Simulation summary

* amorphous InGaZnO4 of low density (5.24 g/cm³), O atom (bonded to 2 In and 1 Zn; 3.46 Å from the defect) at an O vacancy (charge +2; the missing O was bonded to 2 Ga and 1 Zn; nearest metals Zn at 2.3 Å, Ga at 2.5 Å, Ga at 2.7 Å, In at 3.3 Å and Ga at 3.8 Å): LAK on r2SCAN geometries (remark: such values missed their lab check; a learned potential made the glass; includes a lasting rearrangement of the glass) ¹⁷O C_Q 3.45 MHz